DFT results

A Bi dopant on a Mg site in AlB2-type B₂Mg (on 1 of 8 sublattice sites) was studied in hybrid DFT (HSE06), where its substitution energy equals 3.6 eV. The (101̄0) surface plane of CoAlF₆ (cobalt aluminum fluoride) [R3̄, no. 148] (4.3 Å thick layer) was studied in HSEsol, where its maximum spin magnetic moment on a single atom equals 3.276 Bohr magnetons.